Calculated properties

orthorhombic ditantalum pentoxide (Ta₂O₅) (Cmmm), +1.5% uniaxial strain parallel to [100]
functional: PET-OMAD-S (machine-learned potential)
minimum optical phonon frequency ω_min at the Γ point (imaginary modes negative): 20.59 1/cm

hexagonal MoW₃Te₈ (P6̄m2)
functional: rev-vdW-DF2
remark: doubtful
harmonic mean of the directional hole effective masses: 0.519 m0

hexagonal MoTaSe₄ (P6̄m2)
functional: r²SCAN
remark: doubtful: it includes the strain energy of another functional's geometry
ΔH_f: -0.80 eV per atom

monoclinic gadolinium sesquioxide
functional: MACE-MPA-0 (machine-learned potential)
ΔH_f: -3.60 eV per atom
measured: formation enthalpy = -1819.6 kJ/mol, or -3.7718 eV/atom (monoclinic, 298 K)

monoclinic MgH₄O₂Cl₂ (C2/m), applied [001]–[010] shear of +3.38%
functional: PBE
minimum optical phonon frequency ω_min at the Γ point (imaginary modes negative): 57.04 1/cm
mean high-frequency relative permittivity: 2.459
long-wavelength refractive index n_∞ averaged over polarisation directions: 1.568

orthorhombic Ti₂PbBaO₆ (Amm2)
functional: PET-OMAD-S+D3(BJ) (machine-learned potential)
atomic volume: 12.2 Å3/atom

monoclinic Cu₅AgI₆ (Pm), +0.75% uniaxial strain parallel to [010]
functional: GFN1-xTB (tight binding)
m_e*: 0.19 m0

trigonal Al₂CuPd (P3̄m1), cell parameters taken from AuCuAl₂
functional: PET-OMAD-S (machine-learned potential)
remark: without LO-TO splitting
maximum zone-center phonon frequency (no LO-TO splitting): 245 1/cm